Simulation summary

r2SCAN molecular dynamics gives the recoil ejection of I from the surface of initially clean Cu(111) with 1.5 I atoms added per nm² (outermost I atom with 3 I-Cu bonds to the surface, 3.231 eV recoil along the outward surface normal, 0.66 nm² cell, 0 K, single trajectory) a greatest force pulling the I back of 1.57 eV/Å, a rise of the I at the greatest force of 0.88 Å, an angle of its flight from the normal (as the I comes clear) of 0 degrees, a kinetic energy of its lateral motion (as the I comes clear) of 0.00 eV, a kinetic energy of the slab (as the I comes clear) of 0.11 eV and a largest displacement in the slab (as the I comes clear) of 0.20 Å.